DFT results

HISS gives a two-dimensional crystal of monoclinic diindium tritelluride [C2/m] (1 layer) a theoretical band-gap energy of 1.62 eV. In experiments on bulk In2Te3 (F-43m), the band gap is 1.2 eV.

r²SCAN predicts that the (010) surface of orthorhombic platinum nickel germanide (Pt₅NiGe₄) [Amm2] (6.9 Å film) has a surface formation energy of 1.18 J/m^2.